Computed values

Mg2HgZnSe4 (I-42m) was studied in r2SCAN+rVV10, where its formation enthalpy equals -0.98 eV/atom.
Li2NiO2F (C2/m) was studied in r2SCAN+U, where its density equals 4.14 g cm⁻³ and its formation energy with respect to competing phases equals 7 meV atom⁻¹.
Sr2FePdO6 (R-3) was studied in r2SCAN+U, where its density equals 5.98 g cm⁻³, its formation energy with respect to competing phases equals 39 meV atom⁻¹ and its DOS at E_F equals 0.80 per eV per atom.
the LaAu2Al3 (11-20) surface (P6/mmm) was studied in r²SCAN, where its surface energy γ equals 1.19 J/m^2.
Within r²SCAN, the Co4Ga3Ge (211) surface (Im-3m) is found to have a surface energy γ of 1.59 J/m^2.
Bi2O2(TeO3) (Aem2) was studied in HSE06, where its electron Fermi-surface complexity factor calculated with the HSE06 hybrid functional equals 1.3, its HSE06 electron effective mass along the lightest direction equals 0.54 m0, its largest principal electron effective mass (HSE06) equals 4.91 m0, its smallest HSE06-calculated vertical energy difference between the electron band and the next band near the CB edge equals 0.61 eV, its assured electron Fermi-surface complexity factor N_v*K* at the HSE06 level equals 1.3 and its assured conduction-band density of states effective mass at the HSE06 level equals 1.09 m0.
B2 CoAl (Pm-3m) was studied in r2SCAN+rVV10, where its formation enthalpy equals -0.53 eV/atom. Measurements on CoAl (Pm-3m) find a formation enthalpy of -26.4 kcal/mol (298 K).
FeCo2 (P4/mmm) was studied in r²SCAN, where its ratio of the two largest principal plasma energies (smaller/larger) equals 1, its solar absorptance of a flat surface equals 35 %, its daylight transmittance at a film thickness of 10 nm equals 27 %, its plasmonic figure of merit −ε′/ε″ at 633 nm equals 0.08, its 633 nm reflectivity equals 52 % and its polarised reflectance contrast ΔR at 633 nm equals 0 points.
the Hf4GaC2 (023) surface (Cmcm) was studied in r²SCAN, where its surface energy γ equals 2.15 J/m^2.
Within rev-vdW-DF2, MoSi2-type Ti2Zn (I4/mmm) is found to have a formation enthalpy of -0.16 eV/atom.
Within r2SCAN+rVV10, In5Bi3 (I4/mcm) is found to have a rigidity modulus of 7 GPa and a modulus of elasticity in tension of 20 GPa.
Within r²SCAN, LiBC (P63/mmc) is found to have a λ (r2SCAN, 0.05 holes/atom) of 0.725, an ω_log (r2SCAN, 0.05 holes/atom) of 68.9 meV, a superconducting critical temperature T_c at a hole doping of 0.05 per atom (anisotropic theory, r2SCAN) of 76.2 K and a r2SCAN-calculated critical temperature for superconductivity at a hole doping level of 0.05 per atom of 29.3 K.